{"formula": "low-density amorphous structure of InGaZnO4 at 5.24 grams per cubic centimetre", "case": "Zn atom (bonded to 4 O; 3.68 Å from the defect) at an O vacancy (charge 0; the missing O was bonded to 1 Ga and 3 Zn; nearest metals Ga at 1.6 Å, Zn at 1.7 Å, Zn at 2.5 Å, Zn at 2.6 Å and Zn at 3.7 Å)", "xc": "DFT-r2SCAN", "remark": "such values missed their lab check; a learned potential made the glass", "zinc-67 quadrupolar coupling C_Q [MHz]": 20.0, "EFG asymmetry parameter η": 0.61}